First-principles data

According to HISS+SOC, the (1 0 0) surface plane of Li₄CuNBr₂ (Immm, orthorhombic) (5.5 Å film) (remark: doubtful: it includes the strain energy of another functional's geometry) has a surface energy of 0.8 J/m2.
According to LDA, P substituting for Ge (site 1 of 5) in Sn3Si3CGe5 (Cm) (1 in 15) has a density of states within about 0.4 eV of the Fermi level of 0.152 states/eV per atom.
According to HSE06, a neutral vacant antimony site (VSb) in In₃AlAs₂Sb₂ (Amm2, orthorhombic) (32-atom cell, from the pure elements) (remark: doubtful: it includes the strain energy of another functional's geometry) has a defect formation energy of 2.7 eV.
According to rVV10, a sheet of HfSTe (P3m1) (3 layers) has a work function of 4.7 eV.